Simulation summary

BEEF-vdW on rev-vdW-DF2 geometries predicts that an ordered monolayer of the thiol C11H24OS (R-SH → RS* + H*, R = 11-hydroxyundecyl, H* on a surface anion) on adsorbate-free monoclinic HfO2(001) surface (coverage 3.79 molecules nm⁻², 1 per surface cell) (remark: not checked against measurements) has an energy of reaction per attached molecule starting from the unfunctionalised substrate and the gas (negative if downhill) of -1.68 eV.
BEEF-vdW on rev-vdW-DF2 geometries predicts that an ordered monolayer of the sulfonic acid C8H18O3S (R-SO3H → RSO3* + ½ H2, R = octyl) on bare W(110) surface (coverage 4.04 molecules nm⁻², 2 per surface cell) (remark: not checked against measurements) has an energy of reaction per attached molecule starting from the unfunctionalised substrate and the gas (negative if downhill) of -2.58 eV and a work function of the surface without the monolayer of 5.07 eV.